## Sr2HfNbO6 [P4/mmm]
r2SCAN+D3(BJ)-ATM results
formation enthalpy: -3.37 eV per atom

## InF<sub>3</sub> [R-3c]
GW (G₀W₀@PBEsol) results
calculated E<sub>g</sub>^dir: 7.481 eV
measured: band gap = 8.2 eV

## Ni<sub>3</sub>Co<sub>3</sub>Al<sub>2</sub> [P-6m2]
vdW-DF2 results
N(E) within ~0.2 eV of E<sub>F</sub>: 1.224 states/eV per atom
spin polarization near the Fermi level: -74.82 %
largest single-site spin moment (m<sub>max</sub>): 1.336 μB

## Cr3AgN [P-4m2]
PBE results
average volume per atom: 12.6 Å3/atom

## Na<sub>2</sub>Te [P6<sub>3</sub>/mmc], under an applied pressure of 0.5 GPa
PBE results
K<sub>0</sub>: 23 GPa

## GeSiCSn [Pmm2]
PBEsol results
N(E) within ~0.2 eV of E<sub>F</sub>: 0.284 states/eV per atom
average Fermi velocity: 8.246 10⁵ m/s

## Ge<sub>3</sub>Si<sub>5</sub> [Cm], +3% [100] uniaxial strain, lateral dimensions fixed
PBEsol results
remark: doubtful: the gap is so narrow that the bands may be inverted
hole conductivity effective mass (directional harmonic mean): 0.161 m_0

## PbRuAs<sub>2</sub> [R3m], under an applied pressure of 4 GPa
AM05 results
average volume per atom: 24.1 Å3/atom

## Bi<sub>2</sub>AlFeO<sub>6</sub> [R3]
PBEsol results
remark: not the ground state
average volume per atom: 11.7 Å3/atom

## PbSnO<sub>3</sub> [I4/m], biaxially strained by -3% in the (001) plane
PBEsol results
lattice constant a: 12.80 angstrom
c-axis lattice parameter: 3.990 angstrom
mass per unit volume: 7.598 g/cm3
average nearest-neighbor distance: 2.035 angstrom
d<sub>min</sub>(Sn–first shell): 1.949 angstrom
maximum distance from Sn to its first-shell neighbors: 2.219 angstrom
measured: unstrained PbSnO3 (phase not stated): density = 8.1 g/cm³

## Sr<sub>2</sub>TiMoS<sub>6</sub> [I4/m]
PBE results
formation enthalpy: -1.32 eV per atom

## PtS [P42/mmc], -0.75% biaxial strain in the (001) plane
PBEsol results
lattice constant a: 3.449 angstrom
c-axis lattice parameter: 6.106 angstrom
mass per unit volume: 10.38 g/cm3
average nearest-neighbor distance: 2.303 angstrom
d<sub>min</sub>(Pt–first shell): 2.303 angstrom
maximum distance from Pt to its first-shell neighbors: 2.303 angstrom
measured: unstrained PtS (P42/mmc): density = 10.04 g/cm³ (300 K); unstrained PtS (tetragonal, B17, P42/mmc): a = 3.469, c = 6.109 Å

## B2 MnPd [Pm-3m], biaxially strained by +1% in the (001) plane
SCAN results
N(E) within ~0.4 eV of E<sub>F</sub>: 0.442 states/eV per atom

## stannite-type Cu<sub>2</sub>MnSnS<sub>4</sub>, biaxially strained by +2% in the (110) plane
PBEsol results
relative change in the (110) interplanar spacing: -1.754 %

## Ge<sub>3</sub>Si<sub>3</sub>N<sub>8</sub> [Imm2], biaxially strained by -1% in the (001) plane
PBE results
effective mass of electrons: 0.37 m_0

## CoCu [P-6m2], +1.6% biaxial strain in the (10-10) plane
LDA results
N(E) within ~0.2 eV of E<sub>F</sub>: 1.147 states/eV per atom
average Fermi velocity: 2.961 10⁵ m/s
spin polarization near the Fermi level: -68.70 %
largest single-site spin moment (m<sub>max</sub>): 1.585 μB